Calculated properties

wz-AlN with a cation-site La concentration of 33.3%, (0001) film at -3% biaxial strain, one quasi-random Al32La16N48 cell | DFT (LDA) (remark: not checked against measurements) | lattice constant a 3.247 Å | lattice constant c 5.490 Å
wz-Al0.67Sc0.33N with a cation-site La concentration of 8.33%, (0001) film at -1% biaxial strain, one quasi-random Al28Sc16La4N48 cell | r²SCAN+rVV10 (remark: not checked against measurements) | lattice constant a 3.296 Å | lattice constant c 5.155 Å
B3-type AlN with cation-site occupancies of 12.5% Mg and 12.5% Hf, stress-free, one quasi-random Al36Mg6Hf6N48 cell | DFT (LDA) (remark: not checked against measurements) | lattice constant a 4.448 Å
polar orthorhombic (Pca21) ZrO2 with Sn on 6.25% of the cation sites and uncompensated vacancies on 3.12% of the O sites, stress-free, one quasi-random Zr30Sn2O62 cell | DFT-r2SCAN (remark: not checked against measurements) | lattice constant a 5.309 Å | lattice constant b 5.059 Å | lattice constant c 5.115 Å